Computed values

With transition-state theory on r²SCAN+rVV10, we obtain for one NH3 molecule in GeO₂ (amorphous) (remark: not checked against measurements; a learned potential made the glass; may hold only below about 10^-8 Pa; uncertain by an order of magnitude or more; a real film may be far more permeable; in some cells a lower path may be missing, or one of the path's saddles is unconfirmed, so the barrier may be too low) a median log10 gas permeability over 5 cells (mol·m⁻¹·s⁻¹·Pa⁻¹, dilute limit, 25 °C) of -18.8.
Calculations on one NH3 molecule in borosilicate glass with a 4:15 molar ratio of boron to silicon (model composition Si₃₀B₈O₇₂) (at one cell's bottleneck, in a ring of 7 Si and 7 O atoms, centred 1.27 Å from the nearest atom of the undisturbed glass, closest contact H to O 1.86 Å) with transition-state theory on r²SCAN+rVV10 (remark: not checked against measurements; the glass is a bond-switching model; a lower path may be missing; uncertain by an order of magnitude or more; a real film may be far more permeable) yield a base-10 logarithm of the gas permeability of that cell in mol/(m·s·Pa) at 200 °C in the dilute limit of -23.9, a base-10 logarithm of the gas permeability of that cell in mol/(m·s·Pa) at 400 °C in the dilute limit of -21.4 and a base-10 logarithm of the gas permeability of that cell in mol/(m·s·Pa) at 900 °C in the dilute limit of -18.8.
Calculations on one Ar atom in Hf₂Si₂O₅N₂ (amorphous) with transition-state theory on r²SCAN on r²SCAN+rVV10 geometries (remark: not checked against measurements; a learned potential made the glass; uncertain by an order of magnitude or more; a real film may be far more permeable; in some cells what the saddle joins is unconfirmed, or the top is approximate, as no saddle converged) yield a median log10 gas permeability over 5 cells (mol·m⁻¹·s⁻¹·Pa⁻¹, dilute limit, 25 °C) of -77.4, a median log10 gas permeability over 5 cells (mol·m⁻¹·s⁻¹·Pa⁻¹, dilute limit, 200 °C) of -54.1, a median log10 gas permeability over 5 cells (mol·m⁻¹·s⁻¹·Pa⁻¹, dilute limit, 400 °C) of -42.3 and a median log10 gas permeability over 5 cells (mol·m⁻¹·s⁻¹·Pa⁻¹, dilute limit, 900 °C) of -30.4.
With transition-state theory on r²SCAN+rVV10, we obtain for one triplet O2 molecule in Y₂Si₂O₇ (amorphous) (at one cell's bottleneck, in a ring of 2 Y, 3 Si and 5 O atoms, centred 1.61 Å from the nearest atom of the undisturbed glass, closest contact O to O 2.32 Å) (remark: not checked against measurements; a learned potential made the glass; bonds of the glass change; the search can miss sites where the gas takes an electron or reacts; a lower path may be missing; uncertain by an order of magnitude or more; a real film may be far more permeable) a base-10 logarithm of the gas permeability of that cell in mol/(m·s·Pa) at 25 °C in the dilute limit of -68.6, a base-10 logarithm of the gas permeability of that cell in mol/(m·s·Pa) at 200 °C in the dilute limit of -49.1, a base-10 logarithm of the gas permeability of that cell in mol/(m·s·Pa) at 400 °C in the dilute limit of -39.1 and a base-10 logarithm of the gas permeability of that cell in mol/(m·s·Pa) at 900 °C in the dilute limit of -29.0.
With transition-state theory on r²SCAN on r²SCAN+rVV10 geometries, we obtain for one NH3 molecule in GeSe₂ (amorphous) (remark: not checked against measurements; a learned potential made the glass; may hold only below about 10^2 Pa; uncertain by an order of magnitude or more; a real film may be far more permeable; in some cells a lower path may be missing, or the top is approximate, as no saddle converged, or one of the path's saddles is unconfirmed, so the barrier may be too low) a median log10 gas permeability over 5 cells (mol·m⁻¹·s⁻¹·Pa⁻¹, dilute limit, 25 °C) of -24.0.
Calculations on one triplet O2 molecule in HfAl₂O₅ (amorphous) with transition-state theory on r²SCAN+rVV10 (remark: not checked against measurements; a learned potential made the glass; the search can miss sites where the gas takes an electron or reacts; for the intact gas, which may also react with the glass; uncertain by an order of magnitude or more; a real film may be far more permeable; in some cells the gas is partly an ion, which semilocal DFT favours, or the barrier is only a lower bound for its path, or a lower path may be missing, or some of the gas's spin passes to the glass, or one of the path's saddles is unconfirmed, so the barrier may be too low, or what the saddle joins is unconfirmed, or the top is approximate, as no saddle converged, or another electronic state may be lower) yield a median log10 gas permeability over 5 cells (mol·m⁻¹·s⁻¹·Pa⁻¹, dilute limit, 25 °C) of -74.9, a median log10 gas permeability over 5 cells (mol·m⁻¹·s⁻¹·Pa⁻¹, dilute limit, 200 °C) of -53.0 and a median log10 gas permeability over 5 cells (mol·m⁻¹·s⁻¹·Pa⁻¹, dilute limit, 400 °C) of -41.9.
With transition-state theory on r²SCAN+rVV10, we obtain for one H2O molecule in TiSi₂O₆ (amorphous) (at one cell's bottleneck, in a ring of 4 Ti, 5 Si and 9 O atoms, centred 1.92 Å from the nearest atom of the undisturbed glass, closest contact H to O 2.21 Å) (remark: not checked against measurements; a learned potential made the glass; may hold only below about 10^-4 Pa; a lower path may be missing; uncertain by an order of magnitude or more; a real film may be far more permeable) a base-10 logarithm of the gas permeability of that cell in mol/(m·s·Pa) at 25 °C in the dilute limit of -15.4.
With transition-state theory on r²SCAN+rVV10, we obtain for one Ne atom in LaAlO₃ (amorphous) (at one cell's bottleneck, in a ring of 2 Al, 2 La and 4 O atoms, centred 1.35 Å from the nearest atom of the undisturbed glass, closest contact Ne to O 2.32 Å) (remark: not checked against measurements; a learned potential made the glass; bonds of the glass change; the top is approximate, as no saddle converged; uncertain by an order of magnitude or more; a real film may be far more permeable) a base-10 logarithm of the gas permeability of that cell in mol/(m·s·Pa) at 25 °C in the dilute limit of -47.5, a base-10 logarithm of the gas permeability of that cell in mol/(m·s·Pa) at 200 °C in the dilute limit of -35.2 and a base-10 logarithm of the gas permeability of that cell in mol/(m·s·Pa) at 400 °C in the dilute limit of -28.9.